Y4Ni3Cu (Pmm2) by r2SCAN → unscreened plasma energy of free electrons 3.95 eV, least unscreened plasma energy over polarisations 2.54 eV, lowest plasmon 12.53 eV, plasmonic quality −ε1/ε2 at 633 nm 0.23, sunlight absorbed by an opaque piece 39 %, daylight through a 10 nm film 27 %
BaPdBr5 (C2/c) by r2SCAN+rVV10 → unscreened plasma energy of free electrons 2.03 eV, least unscreened plasma energy over polarisations 0.14 eV, lowest plasmon 2.13 eV, width of clear window above plasmon 0.00 eV, sunlight absorbed by an opaque piece 67 %, daylight through a 10 nm film 52 %